Calculated properties

We ran ωB97M-V/SMD//B3LYP-D4 on the aqueous cleavage of the Ge-Ge bond of GeF3-GeH3 (a cluster model of germanium) by HF2⁻ (3 further explicit waters, etchant at 1 mol/L, associative path) (remark: this method missed its lab check) and found that its G(TS4) − G(separated reactants) at 25 °C (TS4 involving 2 H transfers) is 123.4 kJ/mol and its Gibbs free energy of the product complex relative to the separated reactants at 25 °C is -6.0 kJ/mol.